Computed values

Calculations on AlCrO2(OH)2 [Pm, no. 6] with PBEsol+U+V yield a d character of the VBM (PBEsol+U+V) of 14 %, an average U value from linear response theory of 6.39 eV and an average metal–ligand intersite Hubbard V from linear response of 0.98 eV.
Calculations on CoSiF6 [R-3, no. 148] with PBEsol+U+V yield a d character of the VBM (PBEsol+U+V) of 25 %, an average U value from linear response theory of 7.82 eV and an average metal–ligand intersite Hubbard V from linear response of 1.33 eV.
Calculations on thortveitite-type Mn2P2O7 with PBEsol+U+V yield a d character of the VBM (PBEsol+U+V) of 24 %, an average U value from linear response theory of 6.65 eV and an average metal–ligand intersite Hubbard V from linear response of 1.01 eV.
Calculations on tetragonal LiMnO2 [I4_1/amd, no. 141] with PBEsol+U+V yield a d character of the VBM (PBEsol+U+V) of 23 %, an average U value from linear response theory of 6.48 eV and an average metal–ligand intersite Hubbard V from linear response of 0.86 eV.
With PBEsol+U+V, we obtain for kutnahorite (CaMn(CO3)2) a d character of the VBM (PBEsol+U+V) of 14 %, an average U value from linear response theory of 6.90 eV and an average metal–ligand intersite Hubbard V from linear response of 1.03 eV.
With PBEsol+U+V, we obtain for Al3CrO6 [R3, no. 146] a d character of the VBM (PBEsol+U+V) of 10 %, an average U value from linear response theory of 6.33 eV and an average metal–ligand intersite Hubbard V from linear response of 0.93 eV.
With PBEsol+U+V, we obtain for FeP2O4F4 [C2, no. 5] a d character of the VBM (PBEsol+U+V) of 31 %, an average U value from linear response theory of 8.10 eV and an average metal–ligand intersite Hubbard V from linear response of 1.66 eV.
Calculations on FeCO3 [C2/c] with PBEsol+U+V yield a d character of the VBM (PBEsol+U+V) of 17 %, an average U value from linear response theory of 7.46 eV and an average metal–ligand intersite Hubbard V from linear response of 0.94 eV.